DFT results

1. KVH3 (#221): RPBE net spin moment 0.0 Bohr magnetons per atom
2. SiC2 (P-3m1): Tersoff (force field) (remark: without LO-TO splitting) highest Γ-point phonon frequency 2277 1/cm
3. vacancy-ordered double perovskite Rb2SnBr6 (#225): SevenNet-0 (machine-learned potential) V/N 37 Å3/atom
4. Mn3NiSi2O8 (#74): PBE+U maximum local spin moment 4.630 μ_B
5. zinc blende SnC: PBE K0 112 GPa
6. Ti2CN (#166), -1.6% uniaxial strain parallel to [0001]: PBEsol ⟨ε⊥⟩ 0.382 %
7. w-BN (P63mc): rSCAN (remark: doubtful: it includes the strain energy of another functional's geometry) relative energy vs. the P63/mmc polymorph 69.57 meV per atom
8. R-Nb2O5 (C2/m), +2% biaxial strain in the (001) plane: SevenNet-0 (machine-learned potential) E(ε) − E(0) 12.77 meV per atom, mean in-plane normal stress in the tension-positive convention 6.946 GPa
9. AlB2P2Sb (P3m1), at 2.5 GPa: PBE calculated lowest direct bandgap 0.535 eV
10. LaLuAl2O6 (#164): PBEsol orientationally averaged effective hole mass (harmonic average) 1.963 m₀, polycrystalline shear modulus in the Voigt-Reuss-Hill approximation 66.98 GPa, VRH Young's modulus 177.8 GPa, C11 218.3 GPa, C12 127.5 GPa
11. GeSi3 (#156), +0.8% uniaxial strain parallel to [0001]: PBEsol V/N 21 Å3/atom
12. ZnAuGe2 (Pmn21): PBE electronic density of states near the Fermi level (within about 0.2 eV) 0.406 states/eV per atom
13. PtTe (#166): SCAN (remark: doubtful: it includes the strain energy of another functional's geometry) E_f -0.5 eV/atom
14. GeSb2Se4 (R3m): LDA (remark: doubtful: the gap is so narrow that the bands may be inverted) orientationally averaged effective hole mass (harmonic average) 0.221 m₀
15. SrCaTi2O6 (#121): PBEsol (remark: doubtful) electron effective mass m* 0.83 m₀
16. GaAlN2 (I41/amd), at 9 GPa: PBE calculated lowest direct bandgap 2.313 eV
17. Cu4TiS4 (#121), biaxial ε∥ = -4.5%, (001) plane: PBEsol (remark: doubtful) orientationally averaged effective hole mass (harmonic average) 1.148 m₀
18. Tl3AsS3 (#160): HSE06@PBE calculated lowest direct bandgap 1.301 eV
19. ScAlO3 (#12), biaxial ε∥ = +3%, (001) plane: PBEsol length of lattice vector a 12.97 Å, cell parameter along the b axis 3.210 Å, c 5.756 Å, crystal density 3.403 g cm⁻³, average nearest-neighbor distance 1.842 Å, shortest Sc–neighbor distance in the first coordination shell 2.044 Å; vs experiment: unstrained ScAlO3 (perovskite, Pnma): density 4.28 g/cm³
20. SnS2 (#227), biaxial ε∥ = +1.5%, (001) plane: PBE calculated lowest direct bandgap 1.161 eV; vs experiment: unstrained SnS2 (CdI2 type, P-3m1): smallest direct gap 2.88 eV (single crystal, forbidden direct transitions, optical absorption)
21. YScN2 (#123): PBE polycrystalline shear modulus in the Voigt-Reuss-Hill approximation 132.9 GPa, VRH Young's modulus 317.8 GPa, C11 352.1 GPa, C12 78.00 GPa, C13 89.50 GPa, C33 346.1 GPa
22. ZnSnO3 (R32): PBE electron effective mass m* 0.18 m₀
23. WMoS4, two-dimensional structure, +0.75% equibiaxial in-plane strain: LDA electron affinity χ 4.3 eV
24. In3SbSeTe5 (Cm): PBE E_f -0.3 eV/atom